crystal, method, result
"film of Pnma strontium hafnate (010) on Fd-3m zinc aluminate (100), coincidence cell 2", r²SCAN+rVV10 with HSE06 band edges, E_v(SrHfO3) - E_v(ZnAl2O4) 1.40 eV; E_c(SrHfO3) - E_c(ZnAl2O4) 1.10 eV
"film of F-43m cadmium telluride (100) on P213 osmium monosilicide (100), coincidence cell 2", r²SCAN+rVV10 with HSE06 band edges, E_v(CdTe) - E_v(OsSi) -0.696 eV; E_c(CdTe) - E_c(OsSi) -0.199 eV
film of I4/mmm strontium peroxide (001) on C2/c bismuth vanadate (010), r²SCAN+rVV10 with HSE06 band edges, E_v(SrO2) - E_v(BiVO4) 1.16 eV; E_c(SrO2) - E_c(BiVO4) 2.73 eV
film of P3221 silica(10-10) on Cmc21 disilicon dinitride oxide (110), r²SCAN+rVV10 with HSE06 band edges, E_v(SiO2) - E_v(Si2N2O) -1.24 eV; E_c(SiO2) - E_c(Si2N2O) -0.0315 eV
"film of P-3m1 BaMg2Sb2(0001) on F-43m gallium arsenide (111)A, coincidence cell 2", r²SCAN+rVV10 with HSE06 band edges, E_v(BaMg2Sb2) - E_v(GaAs) -0.0570 eV; E_c(BaMg2Sb2) - E_c(GaAs) -0.197 eV
I-42m Cu2CdGeSe4(001) on F-43m AlAs(100), r²SCAN+rVV10 with HSE06 band edges, E_v(Cu2CdGeSe4) - E_v(AlAs) -0.684 eV; E_c(Cu2CdGeSe4) - E_c(AlAs) -1.84 eV
film of P63mc lead iodide (0001) [4H polytype] on P63/mmc gallium(II) sulfide (0001), r²SCAN+rVV10 with HSE06 band edges, E_v(PbI2) - E_v(GaS) -0.447 eV; E_c(PbI2) - E_c(GaS) -0.526 eV
film of I4/mmm Ba4Sb2O(001) on P63/mmc boron nitride (0001), r²SCAN+rVV10 with HSE06 band edges, E_v(Ba4Sb2O) - E_v(BN) 3.57 eV; E_c(Ba4Sb2O) - E_c(BN) -0.995 eV